Formula, Space group, System, Method, Result
Ir2Si3, P63/mmc, "wavelength: 633, thickness: 10", DFT (r2SCAN), lowest of the three principal plasma energies 4.25 eV; middle principal plasma frequency normalised by the highest 1; R at 633 nm 46 %; localized surface plasmon resonance quality factor −ε1/ε2 at 633 nm 0.03; CIE 1976 lightness (L*) 72; a* (CIE 1976 L*a*b*) -3
C40 tantalum digermanide, -, "wavelength: 633, thickness: 10", DFT (r2SCAN), lowest of the three principal plasma energies 3.79 eV; middle principal plasma frequency normalised by the highest 0.97; R at 633 nm 55 %; localized surface plasmon resonance quality factor −ε1/ε2 at 633 nm 0.00; CIE 1976 lightness (L*) 80; a* (CIE 1976 L*a*b*) -2
Ca3Sc2S5, C2/m, -, DFT (r2SCAN), lowest of the three principal plasma energies 2.60 eV; middle principal plasma frequency normalised by the highest 0.83; solar absorptivity of a planar surface 62 %; luminous transmittance in daylight (200 nm film) 11 %; localized surface plasmon resonance quality factor −ε1/ε2 at 555 nm 0.00; R at 555 nm 8 %
Cu3ZnTe4, I-42m, -, r2SCAN+rVV10, lowest of the three principal plasma energies 3.98 eV; middle principal plasma frequency normalised by the highest 0.88; solar absorptivity of a planar surface 38 %; luminous transmittance in daylight (10 nm film) 89 %; localized surface plasmon resonance quality factor −ε1/ε2 at 633 nm 2.68; R at 633 nm 74 %
Cd2B9N9, P2/m, "wavelength: 633, thickness: 10", DFT (r2SCAN), lowest of the three principal plasma energies 0.00 eV; middle principal plasma frequency normalised by the highest 0.99; energy width ΔE of the transparent range above the lowest plasmon resonance 2.55 eV; R at 633 nm 66 %; localized surface plasmon resonance quality factor −ε1/ε2 at 633 nm 0.00; CIE 1976 lightness (L*) 83
PSeSn2, "R-3m, No. 166", -, DFT (r2SCAN), lowest of the three principal plasma energies 5.60 eV; middle principal plasma frequency normalised by the highest 1; solar absorptivity of a planar surface 37 %; luminous transmittance in daylight (10 nm film) 8 %; localized surface plasmon resonance quality factor −ε1/ε2 at 633 nm 0.00; R at 633 nm 64 %
BaBiF, "P4/nmm, No. 129", -, r2SCAN+rVV10, lowest of the three principal plasma energies 0.46 eV; middle principal plasma frequency normalised by the highest 1; solar absorptivity of a planar surface 36 %; luminous transmittance in daylight (200 nm film) 1 %; localized surface plasmon resonance quality factor −ε1/ε2 at 555 nm 0.81; R at 555 nm 61 %
Bi17Te2, "R-3m, No. 166", -, r2SCAN+rVV10, lowest of the three principal plasma energies 1.60 eV; middle principal plasma frequency normalised by the highest 0.97; localized surface plasmon resonance quality factor −ε1/ε2 at 633 nm 0.58; average interband ε2 from 800 to 2500 nm 51.0
Cu2P8S7Y16, "P-3m1, No. 164", -, DFT (r2SCAN), lowest of the three principal plasma energies 3.38 eV; middle principal plasma frequency normalised by the highest 1; solar absorptivity of a planar surface 51 %; luminous transmittance in daylight (10 nm film) 79 %; localized surface plasmon resonance quality factor −ε1/ε2 at 633 nm 0.00; R at 633 nm 11 %
LaNiO3, "R-3c, No. 167", "wavelength: 555, thickness: 200", DFT (PBEsol), lowest of the three principal plasma energies 3.63 eV; middle principal plasma frequency normalised by the highest 1; R at 555 nm 35 %; localized surface plasmon resonance quality factor −ε1/ε2 at 555 nm 0.29; CIE 1976 lightness (L*) 64; a* (CIE 1976 L*a*b*) 2
Na2Li4GeSbS2, I-4m2, -, DFT (r2SCAN), lowest of the three principal plasma energies 0.30 eV; middle principal plasma frequency normalised by the highest 1; solar absorptivity of a planar surface 45 %; luminous transmittance in daylight (10 nm film) 77 %; localized surface plasmon resonance quality factor −ε1/ε2 at 633 nm 1.10; R at 633 nm 58 %
Cs8Po, I4/m, "wavelength: 555, thickness: 200", DFT (r2SCAN), lowest of the three principal plasma energies 1.01 eV; middle principal plasma frequency normalised by the highest 0.41; energy width ΔE of the transparent range above the lowest plasmon resonance 1.27 eV; R at 555 nm 6 %; localized surface plasmon resonance quality factor −ε1/ε2 at 555 nm 0.00; CIE 1976 lightness (L*) 34
CuLi3S8, "P21212, No. 18", -, DFT (r2SCAN), lowest of the three principal plasma energies 1.86 eV; middle principal plasma frequency normalised by the highest 0.77; solar absorptivity of a planar surface 57 %; luminous transmittance in daylight (10 nm film) 81 %; localized surface plasmon resonance quality factor −ε1/ε2 at 633 nm 0.22; R at 633 nm 31 %
Rb3Cu5Se5, P4/nmm, -, r2SCAN+rVV10, lowest of the three principal plasma energies 0.26 eV; middle principal plasma frequency normalised by the highest 1; solar absorptivity of a planar surface 73 %; luminous transmittance in daylight (10 nm film) 72 %; localized surface plasmon resonance quality factor −ε1/ε2 at 633 nm 0.00; R at 633 nm 19 %
N8Sc5TiZr2, "R-3m, No. 166", -, DFT (r2SCAN), lowest of the three principal plasma energies 2.65 eV; middle principal plasma frequency normalised by the highest 1; solar absorptivity of a planar surface 46 %; luminous transmittance in daylight (200 nm film) 5 %; localized surface plasmon resonance quality factor −ε1/ε2 at 555 nm 0.00; R at 555 nm 11 %
GeIn8O8, "Fm-3m, No. 225", "wavelength: 633, thickness: 10", DFT (PBEsol), lowest of the three principal plasma energies 2.56 eV; middle principal plasma frequency normalised by the highest 1; R at 633 nm 29 %; localized surface plasmon resonance quality factor −ε1/ε2 at 633 nm 0.00; CIE 1976 lightness (L*) 55; a* (CIE 1976 L*a*b*) 24